Simulation summary

reaction chd* → cyclo[CH2CHCHCHCHCH]* + H* on Ru(0001) precovered with 11.8 H per nm², 1.02 nm² cell, chd: 1,3-cyclohexadiene
functional: rev-vdW-DF2
remark: this method missed its lab check on clean surfaces' barriers; any barrier to entering the layer is left out
apparent activation energy relative to the gas-phase reactant: -1.47 eV

bare rutile TiO2(110), ordered monolayer of the thiol C2H6S (R-SH → RS* + H*, R = ethyl, H* on a surface anion), 5.23 molecules per nm², 2 per cell
functional: BEEF-vdW on rev-vdW-DF2 geometries
remark: not checked against measurements; sensitive to the slab's thickness; not every molecule is bonded to the surface; protons moved, so the layer isn't quite the equation's product
monolayer formation energy per molecule from the uncoated substrate and the vapor (negative values favorable): -0.46 eV

one-electron reduction of [WO2F(OH)(H2O)2] in water, yielding [WOF(OH)3]⁻ plus free H2O
functional: r²SCAN-D4/SMD//B3LYP-D4 with 12 explicit outer waters
remark: the method's mean absolute error on like measurements is 0.30 V
E⁰ vs. standard hydrogen electrode: -0.91 V

reaction Al(CH3)2Cl* → Al(CH3)Cl* + CH3* on Al-terminated RuAl(100) precovered with 6.5 CH3 per nm², slab area 1.07 × 10⁻¹⁴ cm² per cell
functional: rev-vdW-DF2
remark: this method missed its lab check on clean surfaces' barriers; an adsorbed state may be short-lived; the saddle has no imaginary mode on a rigid slab; the layer rearranges into a higher form than its reference, and a lower one may exist
forward activation barrier from the adsorbed reactant: 1.36 eV

amorphous In2O3, O atom (bonded to 3 In; to 4 In without the defect; 3.60 Å from the defect) at interstitial H (charge -1; as a hydroxyl; nearest metals In at 2.6 Å, In at 2.7 Å, In at 2.7 Å, In at 2.8 Å and In at 2.9 Å)
functional: HSE06 on r²SCAN geometries
remark: such values missed their lab check; a learned potential made the glass; it may ionize in a larger cell; metals trap two of the electrons, and in HSE06 such forms are almost never as stable as charge +1; includes a lasting rearrangement of the glass
¹⁷O C_Q: -5.13 MHz

amorphous In-Ga-Zn oxide (In:Ga:Zn = 1:4:1), O atom (bonded to 1 In and 2 Ga; 3.32 Å from the defect) at interstitial H (charge +1; as a hydroxyl; nearest metals Zn at 2.4 Å, Ga at 2.5 Å, Ga at 2.5 Å, In at 2.7 Å and In at 2.8 Å)
functional: HSE06 on r²SCAN geometries
remark: such values missed their lab check; a learned potential made the glass
¹⁷O C_Q: 5.54 MHz

gas-phase DI process e⁻ + GaCl2(NiPr2) → 2e⁻ + GaCl2⁺ + NiPr2
functional: B2GP-PLYP-D3(BJ)//ωB97X-D3(BJ)
remark: not checked against measurements
thermodynamic threshold (T = 0 K): 11.37 eV

the aqueous cleavage of the Si-N bond of Si(OH)F2-NHSiH3 (a cluster model of silicon nitride) by HF2⁻ with NH4⁺, 3 further explicit waters, etchant at 1 mol/L, its parts already together, associative path
functional: LC-ωPBE-D3(BJ)/SMD//B3LYP-D4
remark: this method missed its lab check
relative Gibbs energy of intermediate 3 (adduct, 25 °C, separated reactants = 0): -17.0 kJ mol⁻¹
Gibbs free energy of TS4 (Si–N cleavage and H transfer) relative to the separated reactants at 25 °C: 5.5 kJ mol⁻¹
G(product complex) − G(separated reactants) at 25 °C: -44.2 kJ mol⁻¹

P42/nmc tetragonal HfO2 containing 3.12% aluminum and 3.12% phosphorus on the metal sites, zero stress, one Hf30AlPO64 special quasirandom structure (SQS)
functional: HSE06 on r²SCAN+rVV10 geometries
remark: not checked against measurements; a more distorted form of the stress-free polar phase is lower; the tetragonal cell is distorted, and is tetragonal only on average
offset of the highest occupied level from that of the polar Pca2_1 phase, aligned at the anions: -0.12 eV
conduction band edge relative to that of the polar Pca21 phase, with levels aligned at the anions: 0.02 eV

the reaction MoHCp(CO)3* → MoHCp(CO)2* + CO* on Mo(110) precovered with 1.7 (Cp) per nm², 1.75 nm² cell
functional: rev-vdW-DF2
remark: this method missed its lab check on clean surfaces' barriers; an adsorbed state may be short-lived; it may split as it lands; an earlier saddle may be higher
forward activation barrier from the adsorbed reactant: 0.12 eV

AlN(0001) slab with three F adatoms per four first-layer Al atoms, C atom (bonded to 3 H and C) of intact adsorbed EtSH, surface coverage 1.00 nm⁻²
functional: HSE06 ΔSCF on r²SCAN+rVV10 geometries
remark: not checked against measurements; the slab has an unscreened polarization field; a bond of the surface opens
C 1s ΔBE vs. C bonded to 3 H and C in EtSH gas: 0.59 eV

β-Si3N4(0001) with 6.0 F and 6.0 NH per nm², Zr atom (bonded to 4 Cl, and to F of the surface) of intact adsorbed ZrCl4, coverage 0.67 per nm²
functional: r²SCAN+rVV10
minimum Zr–Cl bond length: 2.32 Å
length of the longest zirconium–chlorine bond: 2.37 Å
Zr–F bond length to the surface: 2.42 Å
height above the topmost non-hydrogen atom of the adsorbate-free surface: 2.4 Å